Computed values

- MoRu7 [P-6m2]: r2SCAN surface energy for the energetically favored orientation and termination 2.62 J/m², work function Φ for the most stable facet and termination 4.66 eV
- Ba3AgCrN3 [P6_3/m]: r2SCAN surface energy for the energetically favored orientation and termination 0.47 J/m², work function Φ for the most stable facet and termination 2.56 eV
- RbKHf4Sb4ON [P4/mmm]: r2SCAN surface energy for the energetically favored orientation and termination 0.12 J/m², work function Φ for the most stable facet and termination 1.37 eV
- Ba2YO3 [P4/nmm]: r2SCAN+rVV10 surface energy for the energetically favored orientation and termination 0.28 J/m²